Calculated properties

tetragonal Ag2GaBO4 (I-4)
functional: DFT (r2SCAN)
energy above hull: 77 meV/atom
cohesive energy: 4.74 eV/atom
density: 6.65 g/cm³

SrMg2BiSb (P3m1)
functional: hybrid DFT (HSE06)
electronic permittivity: 9.42
refractive index: 3.07
birefringence: 0.007
reflectance below the gap: 0.258
electronic polarisability: 27.1 Å³ per formula unit